DFT results

- trigonal InGa3N2As2 (P3m1): PET-MAD-S 1.6 (machine-learned potential) bulk modulus 90 GPa
- ZnInGa (P4/nmm): HSE06 hybrid DFT bulk modulus 51 GPa
- orthorhombic Ti3TaNb2Mn3Ru3 (Cmm2): PET-OMat-S (machine-learned potential) bulk modulus 206 GPa
- orthorhombic Ti2Ag5Au (Cmmm): SevenNet-l3i5 (machine-learned potential) bulk modulus 115 GPa
- trigonal Lu3SeS2 (P-3m1): PET-OMAD-S (machine-learned potential) bulk modulus 84 GPa
- rhombohedral LuRhH6 (R-3m): r2SCAN meta-GGA bulk modulus 86 GPa
- TaCoSi (Cmcm): MACE-MPA-0 (machine-learned potential) bulk modulus 224 GPa
- orthorhombic Ru7Pt (Fmm2): GGA-PBEsol bulk modulus 342 GPa
- rhombohedral LaCo2Al (R-3m): PET-OMat-S (machine-learned potential) bulk modulus 76 GPa
- monoclinic Cd2Ge2PSbAs2 (C2): GGA-PBEsol bulk modulus 59 GPa
- monoclinic Ac4AsPH4Br2 (C2/m): GGA-PBEsol bulk modulus 56 GPa
- tetragonal AgGa5S4Se4 (P-42m): PET-OMat-S (machine-learned potential) bulk modulus 30 GPa
- LiTlS (P3m1): GGA-PBEsol bulk modulus 17 GPa
- CsCaSbBr6 (P312): GGA-PBEsol bulk modulus 11 GPa
- monoclinic Cu2CdSnTeS3 (Cm): PET-OMat-S (machine-learned potential) bulk modulus 56 GPa
- trigonal Cs2PbF6 (P-3m1): DFT-LDA bulk modulus 34 GPa
- trigonal MgRh3In2 (P-3m1): GGA-PBEsol bulk modulus 163 GPa
- orthorhombic Sn2Pb3Si3 (Amm2): DFT-LDA bulk modulus 51 GPa
- Ag2ZnSiS2Se2 (Fmm2): PET-OMat-S (machine-learned potential) bulk modulus 56 GPa
- tetragonal CaAg2Sn (P4/mmm): GGA-PBEsol bulk modulus 64 GPa
- triclinic Hf3Zr3C (P1): PET-MAD-S 1.6 (machine-learned potential) bulk modulus 93 GPa
- cubic Na4Ca4As3P (P-43m): GGA-PBEsol bulk modulus 36 GPa
- orthorhombic CuZn2Si (Pmm2): GGA-PBEsol bulk modulus 92 GPa
- Cu2TlGaSe4 (I-4): PET-OMAD-S (machine-learned potential) bulk modulus 60 GPa